Within PBE, GaLiAsI (space group No. 160) is found to have a lowest zone-centre optic mode frequency (negative when imaginary) of 37.15 cm⁻¹. Within EAM (force field), NiFe5 (space group No. 65) is found to have a lowest zone-centre optic mode frequency (negative when imaginary) of 111.0 cm⁻¹. NbVCN (space group No. 156) was studied in PBEsol, where its lowest zone-centre optic mode frequency (negative when imaginary) equals 214.7 cm⁻¹. Sn2NiPtZr2 (space group No. 160) was studied in PBE, where its lowest zone-centre optic mode frequency (negative when imaginary) equals 95.16 cm⁻¹. NiRuSi2 (space group No. 4) was studied in PBEsol, where its lowest zone-centre optic mode frequency (negative when imaginary) equals 143.9 cm⁻¹. Al3CuIr (space group No. 156) was studied in SevenNet-l3i5 (machine-learned potential), where its lowest zone-centre optic mode frequency (negative when imaginary) equals 125.1 cm⁻¹. Within PBEsol, RuNiGe2 (space group P4/mmm) is found to have a lowest zone-centre optic mode frequency (negative when imaginary) of 105.2 cm⁻¹. NbTa2Si6 (space group No. 21) was studied in SevenNet-0 (machine-learned potential), where its lowest zone-centre optic mode frequency (negative when imaginary) equals 84.57 cm⁻¹. Ni3Co (space group No. 139) was studied in MEAM (force field), where its lowest zone-centre optic mode frequency (negative when imaginary) equals 221.3 cm⁻¹. Within PBEsol, Ru2GeSi (space group No. 123) is found to have a lowest zone-centre optic mode frequency (negative when imaginary) of 119.4 cm⁻¹. Within PBE+D3, Sn2GeSi (space group No. 160) is found to have a lowest zone-centre optic mode frequency (negative when imaginary) of 47.38 cm⁻¹. GaIn2PAs2 (space group No. 156) was studied in PBEsol, where its lowest zone-centre optic mode frequency (negative when imaginary) equals 45.36 cm⁻¹. Within PBE, ZrHf5N6 (space group No. 189) is found to have a lowest zone-centre optic mode frequency (negative when imaginary) of 135.1 cm⁻¹. Within PET-OMAD-S (machine-learned potential), WMoN2 (space group P-3m1) is found to have a lowest zone-centre optic mode frequency (negative when imaginary) of 153.3 cm⁻¹. Within PBEsol, Cd2PI (space group No. 156) is found to have a lowest zone-centre optic mode frequency (negative when imaginary) of 29.84 cm⁻¹. MoW2Si4Ge2 (space group No. 5) was studied in PET-OMat-S (machine-learned potential), where its lowest zone-centre optic mode frequency (negative when imaginary) equals 125.5 cm⁻¹.